Calculated properties

According to DFT-r2SCAN, Al₃Ru₂ (P-3m1) (remark: without LO-TO splitting) has an ω_max(Γ) of 370 cm-1.

According to PET-OMat-S (machine-learned potential), Si₅Ge₃Sn₂ (R3m) has a minimum optical phonon frequency ω_min at the Γ point (imaginary modes negative) of 38.37 cm-1.